C16H13BrFN3O2S (P-1) by r2SCAN+rVV10 => C 2p electron count per atom (filled states) 2.8, occupied C 2p band center relative to the valence band maximum -5.36 eV, H 1s electron count per atom (filled states) 0.7, occupied H 1s band center relative to the valence band maximum -6.07 eV, O 2p electron count per atom (filled states) 4.8, occupied O 2p band center relative to the valence band maximum -4.11 eV
CaSc₂Mg (No. 99) by r²SCAN => Sc 3d electron count per atom (filled states) 1.9, occupied Sc 3d band centre relative to EF -0.86 eV
Cs₂KYbBr₆ (No. 225) by r2SCAN+rVV10 => Cs 5p electron count per atom (filled states) 6.0, occupied Cs 5p band center relative to the valence band maximum -6.73 eV, K 3p electron count per atom (filled states) 6.0, occupied K 3p band center relative to the valence band maximum -11.49 eV, Yb 5d electron count per atom (filled states) 2.0, Yb 4f electron count per atom (filled states) 13.2
LiTlSn₂Br₆ (No. 146) by r2SCAN+rVV10 => Tl 6s electron count per atom (filled states) 2.0, occupied Tl 6s band center relative to the valence band maximum -4.62 eV, Tl 6p electron count per atom (filled states) 0.8, Sn 5s electron count per atom (filled states) 1.9, occupied Sn 5s band center relative to the valence band maximum -5.58 eV, Sn 5p electron count per atom (filled states) 1.5
Zr₆MnTe₂ (No. 189) by r²SCAN => Te 5p electron count per atom (filled states) 4.2, occupied Te 5p band centre relative to EF -5.11 eV
kappa-phase Hf₉Mo₄Ge by r²SCAN => Hf 5d electron count per atom (filled states) 2.9, occupied Hf 5d band centre relative to EF -1.75 eV, Mo 4d electron count per atom (filled states) 5.3, occupied Mo 4d band centre relative to EF -2.10 eV, Ge 4s electron count per atom (filled states) 1.3, occupied Ge 4s band centre relative to EF -9.39 eV
K₂LiAsS₄ (No. 70) by r2SCAN+rVV10 => K 3p electron count per atom (filled states) 6.0, occupied K 3p band center relative to the valence band maximum -13.34 eV, As 4s electron count per atom (filled states) 1.4, occupied As 4s band center relative to the valence band maximum -12.85 eV, As 4p electron count per atom (filled states) 2.8, S 3p electron count per atom (filled states) 4.8
Y3WAl3Ge2 (P-62m) by r²SCAN => Ge 4s electron count per atom (filled states) 1.3, occupied Ge 4s band centre relative to EF -8.93 eV, Ge 4p electron count per atom (filled states) 3.1, occupied Ge 4p band centre relative to EF -2.78 eV